BeTeO$_4$ in I$\bar{4}$ was studied in r2SCAN (remark: without LO-TO splitting), where its highest phonon wavenumber at q = 0 (without LO–TO splitting) equals 845 1/cm. Within PBE, an isolated sheet of GaS (uniaxially strained in-plane by +6%, normal to a shortest lattice vector) (remark: without LO-TO splitting) is found to have a highest phonon wavenumber at q = 0 (without LO–TO splitting) of 341 1/cm.